Within r2SCAN, Ca2NiCuP2 in No. 187 is found to have a reflectance (450 nm) of 32 %, a reflectance (550 nm) of 35 %, a reflectance (633 nm) of 36 % and a reflectance (650 nm) of 37 %.
Within r2SCAN, TiNiPdIn in No. 216 is found to have a reflectance (450 nm) of 50 %, a reflectance (550 nm) of 47 %, a reflectance (633 nm) of 51 % and a reflectance (650 nm) of 51 %.
Pd9CuSb2 in No. 123 was studied in r2SCAN, where its reflectance (450 nm) equals 62 %, its reflectance (550 nm) equals 64 %, its reflectance (633 nm) equals 65 % and its reflectance (650 nm) equals 65 %.
V2CuAl in I4/mmm was studied in r2SCAN, where its reflectance (450 nm) equals 58 %, its reflectance (550 nm) equals 53 %, its reflectance (633 nm) equals 53 % and its reflectance (650 nm) equals 52 %.
Within r2SCAN, Mg2CoAuN in P4/mmm is found to have a reflectance (450 nm) of 57 %, a reflectance (550 nm) of 61 %, a reflectance (633 nm) of 61 % and a reflectance (650 nm) of 60 %.
Within r2SCAN+rVV10, Ba2IrGa in No. 160 is found to have a reflectance (450 nm) of 46 %, a reflectance (550 nm) of 46 %, a reflectance (633 nm) of 44 % and a reflectance (650 nm) of 45 %.
Within r2SCAN, Zr2MnAg in No. 123 is found to have a reflectance (450 nm) of 50 %, a reflectance (550 nm) of 58 %, a reflectance (633 nm) of 64 % and a reflectance (650 nm) of 63 %.
Zr6IrZn in No. 148 was studied in r2SCAN, where its reflectance (450 nm) equals 58 %, its reflectance (550 nm) equals 64 %, its reflectance (633 nm) equals 63 % and its reflectance (650 nm) equals 63 %.
CoGaGe in No. 62 was studied in r2SCAN, where its reflectance (450 nm) equals 43 %, its reflectance (550 nm) equals 44 %, its reflectance (633 nm) equals 47 % and its reflectance (650 nm) equals 47 %.
CuAuZn in No. 107 was studied in r2SCAN, where its reflectance (450 nm) equals 50 %, its reflectance (550 nm) equals 81 %, its reflectance (633 nm) equals 87 % and its reflectance (650 nm) equals 87 %.
AcRh3Sn2 in No. 191 was studied in r2SCAN, where its reflectance (450 nm) equals 45 %, its reflectance (550 nm) equals 52 %, its reflectance (633 nm) equals 66 % and its reflectance (650 nm) equals 65 %.
Ag3Zn7Ga in No. 156 was studied in r2SCAN, where its reflectance (450 nm) equals 81 %, its reflectance (550 nm) equals 80 %, its reflectance (633 nm) equals 80 % and its reflectance (650 nm) equals 79 %.
Within r2SCAN, La3Cu4Zn2 in C2/m is found to have a reflectance (450 nm) of 44 %, a reflectance (550 nm) of 66 %, a reflectance (633 nm) of 77 % and a reflectance (650 nm) of 79 %.
HoMoC2 in No. 62 was studied in r2SCAN, where its reflectance (450 nm) equals 47 %, its reflectance (550 nm) equals 48 %, its reflectance (633 nm) equals 50 % and its reflectance (650 nm) equals 50 %.
Within r2SCAN, Ba2CmReO6 in No. 225 is found to have a reflectance (450 nm) of 17 %, a reflectance (550 nm) of 16 %, a reflectance (633 nm) of 16 % and a reflectance (650 nm) of 16 %.
Within r2SCAN, Zr3In7 in No. 12 is found to have a reflectance (450 nm) of 54 %, a reflectance (550 nm) of 56 %, a reflectance (633 nm) of 57 % and a reflectance (650 nm) of 57 %.